Simulation summary

At the DD-RSH-CAM level, a Bi dopant on a S site (Bi_S) in CdI2-type hafnium disulfide (remark: not converged with the cell's size; spin-orbit coupling matters here, and is left out; an unsure finite-size correction; this method missed its lab check) shows a transition level (5+/4+) above Ev of 0.37 eV and a transition level (5+/4+) below Ec of 1.70 eV.
At the r2SCAN+rVV10 on r2SCAN geometries level, an additional silver atom in an amorphous Si-rich SiN:H matrix with 13 atomic percent hydrogen (averaged over the lowest-energy site in each cell) (remark: not checked against measurements; the glass is a bond-switching model) shows a transition level (1+/1-) above Ev of 1.09 eV.
At the HISS level, a Ta dopant on a Hf site neighboring a H interstitial (Ta_Hf–H_i) in HfZrO4 (HZO) (Pc, no. 7) (total magnetic moment 0 μB for q = -2 and 1 μB for q = -3) (remark: this method missed its lab check) shows a triple acceptor level (2-/3-) above Ev of 5.82 eV and a triple acceptor level (2-/3-) below Ec of 0.67 eV.
According to DD-RSH-CAM, Ta on Ga's site in Ga3AlP4 (P-43m) (an ordered alloy) (remark: spin-orbit coupling matters here, and is left out; less sure for a partly filled d or f shell) has a double donor level (2+/1+) above Ev of 0.47 eV, a double donor level (2+/1+) below Ec of 1.91 eV, a donor level (1+/0) above Ev of 1.05 eV and a donor level (1+/0) below Ec of 1.33 eV.
At the PBEsol on r2SCAN geometries level, an interstitial Au atom in organosilicate glass (SiCOH) with CH3:Si = 1:1 (averaged over the lowest-energy site in each cell) (remark: not checked against measurements; the glass is a bond-switching model) shows a donor level (1+/0) above Ev of 2.35 eV and an acceptor level (0/1-) above Ev of 2.77 eV.
At the HISS level, Mg on Ge's site in α-quartz GeO2 (P3121) (net spin 0 μB at charge 0 and 1 μB at charge -1, in a metastable form at charge 0) (remark: it has rearranged away from the named sites; this method missed its lab check) shows an acceptor level (0/1-) above Ev of 2.61 eV and an acceptor level (0/1-) below Ec of 4.30 eV.
According to HSE06, a Sr dopant on a Ga site (Sr_Ga) in α-gallium(III) oxide (remark: the host's gap may be too narrow; not checked against measurements) has a transition level (1+/1-) above Ev of 1.12 eV and a transition level (1+/1-) below Ec of 3.51 eV.
At the r²SCAN level, Na on Zn's site next to a vacancy of S in zinc-blende ZnS (F-43m) (in its lowest form at each charge) (remark: not checked against measurements) shows a transition level (1+/1-) above Ev of 1.46 eV, a pressure coefficient of the (+1/-1) transition level relative to the valence band maximum of -104 meV/GPa and a pressure coefficient of the (+1/-1) transition level relative to the conduction band, as depth below the CBM of 163 meV/GPa.
At the DD-r2SCAN level, Nb on Zr's site in monoclinic ZrO2 (P21/c) (net spin 0 μB at charge +1 and 1 μB at charge 0) shows a donor level (1+/0) above Ev of 4.13 eV and a donor level (1+/0) below Ec of 1.88 eV.
At the HSE06 level, a Sc dopant on a Si site neighboring a vanadium dopant on a Si site in 4H-silicon carbide (Si(k) and Si(k) sites, total magnetization 1 μ_B (q = +1) and 0 μ_B (q = 0), metastable structure at q = 0) shows a donor level (1+/0) above Ev of 0.09 eV and a donor level (1+/0) below Ec of 3.05 eV.
At the HSE06 + a hydrogenic model with r2SCAN's band mass level, a Li interstitial (Li_i) in cubic STO (Pm-3m, no. 221) (remark: a lower state may be missing; the host's gap is unsure; this method missed its lab check) shows a donor level (1+/0) above Ev of 3.33 eV and a donor level (1+/0) below Ec of 0.00 eV.
At the DD-r2SCAN level, an In dopant on a Ga site neighboring a N vacancy defect (In_Ga–v_N) in α-gallium nitride (most stable geometry for each charge state) (remark: not checked against measurements) shows a double donor level (2+/1+) above Ev of 0.17 eV, a pressure coefficient of the (+2/+1) transition level relative to the valence band maximum of -36 meV/GPa and a pressure coefficient of the (+2/+1) transition level relative to the conduction band, as depth below the CBM of 74 meV/GPa.
According to HSE06, a Na dopant on an Al site (Na_Al) in InAl3P4 (P-43m, no. 215) (alloy with ordered site occupancies) (remark: a charge may not be stable; the host's gap may be too narrow) has a transition level (4+/1+) above Ev of 0.09 eV and a transition level (4+/1+) below Ec of 2.31 eV.
At the DD-r2SCAN level, a Cr dopant on a Ga site (Cr_Ga) in zinc blende gallium antimonide (most stable geometry for each charge state) (remark: not checked against measurements) shows an acceptor level (0/1-) above Ev of 0.30 eV, a pressure coefficient of the (0/-1) transition level relative to the valence band maximum of 5 meV/GPa and a pressure coefficient of the (0/-1) transition level relative to the conduction band, as depth below the CBM of 139 meV/GPa.
At the r²SCAN level, an In dopant on a Hf site neighboring a Nb dopant on a Hf site (In_Hf–Nb_Hf) in monoclinic hafnia (most stable geometry for each charge state) (remark: its two charges lie on unlike sites or axes; not checked against measurements) shows an acceptor level (0/1-) above Ev of 3.38 eV, a pressure coefficient of the (0/-1) transition level relative to the valence band maximum of 21 meV/GPa and a pressure coefficient of the (0/-1) transition level relative to the conduction band, as depth below the CBM of -16 meV/GPa.
At the DD-r2SCAN level, Zn on Si's site next to interstitial Cr in diamond cubic Si (Fd-3m) (net spin 4 μB at charge 0 and 5 μB at charge -1) shows an acceptor level (0/1-) above Ev of 0.84 eV and an acceptor level (0/1-) below Ec of 0.30 eV.
At the HSE06 level, a vacancy of Al in rhombohedral LaAlO3 (R-3c) (net spin 3 μB at charge +2 and 2 μB at charge +1) (remark: the same atoms are lower as another defect; the spin is unsure) shows a double donor level (2+/1+) above Ev of 0.61 eV and a double donor level (2+/1+) below Ec of 4.86 eV.
According to r²SCAN, a F dopant on an O site (F_O) in corundum (aluminum oxide) (total magnetic moment 1 μB for q = 0 and 0 μB for q = -1) (remark: one charge is never the lowest (negative U); it has rearranged away from the named sites; this method missed its lab check) has an acceptor level (0/1-) above Ev of 6.29 eV and an acceptor level (0/1-) below Ec of 0.86 eV.
According to r2SCAN with HSE06 band edges, Mn on Al's site in Al8SbAs7 (F-43m) (an ordered alloy, on the 16e site with 3 As + 1 Sb neighbours at a mean 2.49 Å) (remark: less sure for a partly filled d or f shell; this method missed its lab check) has an acceptor level (0/1-) above Ev of 0.84 eV and an acceptor level (0/1-) below Ec of 0.82 eV.
According to rev-vdW-DF2, an adatom of Ti on free-standing monolayer WS2 (2H) under 2% biaxial compression (remark: such values missed their lab check) has a double donor level (2+/1+) above Ev of -0.25 eV, a double donor level (2+/1+) below Ec of 2.12 eV and a charge-state transition energy E(+2/+1) on the absolute vacuum scale of -6.09 eV.
According to r2SCAN with HSE06 band edges, a Ta interstitial (Ta_i) in Si2CN4 (silicon carbodiimide nitride) (Aea2, no. 41) (remark: a lower state may be missing; spin-orbit coupling matters here, and is left out; less sure for a partly filled d or f shell; a charge may not be stable; an unsure finite-size correction; the carriers may be the host's own; the host's gap may be too narrow) has a transition level (4+/3+) above Ev of 0.02 eV and a transition level (4+/3+) below Ec of 5.75 eV.
At the r²SCAN level, Si on As's site next to Si on As's site in zinc-blende GaAs (F-43m) (in its lowest form at each charge) (remark: the pair may not be bound) shows a double acceptor level (1-/2-) above Ev of 0.25 eV, a pressure coefficient of the (-1/-2) transition level relative to the valence band maximum of 6 meV/GPa and a pressure coefficient of the (-1/-2) transition level relative to the conduction band, as depth below the CBM of 105 meV/GPa.
According to r²SCAN, B on Al's site next to S on N's site in wurtzite AlN (P63mc) (in its lowest form at each charge) (remark: not checked against measurements) has a transition level (1+/1-) above Ev of 4.53 eV, a pressure coefficient of the (+1/-1) transition level relative to the valence band maximum of 15 meV/GPa and a pressure coefficient of the (+1/-1) transition level relative to the conduction band, as depth below the CBM of 27 meV/GPa.
At the DD-RSH-CAM + a hydrogenic model with r2SCAN's band mass level, a La dopant on a Zn site (La_Zn) in MgZn7Se8 (F-43m, no. 216) (atomically ordered alloy, substitution at the 4b Wyckoff site, 4 neighbouring Se atoms, average site–Se distance 2.47 Å) (remark: less sure for a partly filled d or f shell; this method missed its lab check) shows a donor level (1+/0) above Ev of 3.18 eV and a donor level (1+/0) below Ec of 0.02 eV.